Calculated properties

We ran r2SCAN+rVV10 with HSE06 band edges on iron incorporated on the zinc sublattice in MoZnTeO$_6$ (#18) and found that its N$_{unpaired}$ (q = +3) is 3, its N$_{unpaired}$ (q = +2) is 4, its N$_{unpaired}$ (q = +1) is 5 and its N$_{unpaired}$ (q = 0) is 4.